With r2SCAN+rVV10, we obtain for a surface W atom (bonded to H, O and 10 W, and to O of the adsorbate; 1.1 Å below the adsorbate-free surface's top heavy atom) beside the adsorbed product of the step MeOH → OMe* + H* (MeOH dissociates at a bond to H) on W(110)-(2×1) with 0.5 ML of O in threefold hollow sites (adsorbed at a surface density of 0.88 × 10¹⁴ per cm²) (remark: the product may have lower forms) an internuclear distance of the tungsten-hydrogen bond of 1.84 angstrom, an internuclear distance of the tungsten-oxygen bond of 2.10 angstrom, a min. W-W bond distance of 2.66 angstrom, a maximum bond distance r_max(W–W) of 3.26 angstrom and a substrate–adsorbate bond distance d(W–O) of 2.25 angstrom.